wurtzite AlN, defect pair of a Mg-for-Al substitution and a Zn-for-Al substitution, charge 0, spin 1, about Cs symmetry, nucleus: N with 3 Al at 1.92 to 1.93 Å and 1 Zn at 2.13 Å, 3.36 Å from the atom with the most spin by r²SCAN on HSE06 geometries (remark: in a test radical the isotropic part was over 25% off the all-electron value) -> a<sub>iso</sub>(¹⁴N) 14.0 MHz, ¹⁴N dipolar HFCC A<sub>dip</sub> (A∥ = A<sub>iso</sub> + 2A_dip) 11.6 MHz